First-principles data

When Cd2Y2RbCsN4 (P222, orthorhombic) is calculated with PBEsol, the mean Cs–neighbor distance (6 nearest neighbors) is 3.290 Å.